crystal; symmetry; case; theory; remark; extinction coefficient κ (λ = 193 nm)
orthorhombic B3 N4 Sc1; Amm2, orthorhombic; Ima2 order; HSE06 hybrid DFT; doubtful: a label or description may not fit the structure that was computed; 0.935
β-ZnMoO₄; -; -; HSE06 hybrid DFT; doubtful: two programs disagree under PBEsol; 1.444